Calculated properties

An O atom (bonded to 2 Si at 1.62 Å with an angle of 132°; 3.8 Å from the defect's centre; 3.0 Å into the amorphous SiO2 from the interface) at a Si dangling bond (backed by three Si, a model of the Pb1 centre) with added Cl (charge 0; at the interface) in a stack of SiO₂ on (001)-oriented Si was studied in r²SCAN ΔSCF on HSE06 geometries (remark: atoms' shifts narrowly missed their lab check; one small model of the interface), where its core-level O 1s binding-energy shift (relative to the mean line inside the amorphous SiO2 without the defect) equals -0.35 eV.

The reaction [C4H9S]* + Hf(OtBu)4 → OtBu* + [C4H9S]Hf(OtBu)3 (Hf(OtBu)4 = tetrakis(tert-butoxo)hafnium) at a full inhibitor layer of butanethiol (bound by BuSH + OH* → C4H9S* + H2O; 3.3 per nm²), less one molecule per cell, on amorphous HfO2 with 6.7 OH per nm² (1.19 nm² cell) was studied in r²SCAN+rVV10 (remark: not checked against measurements; one patch of a glass that a learned potential made), where its reaction energy (from the separated reactants to the separated products) equals 1.24 eV.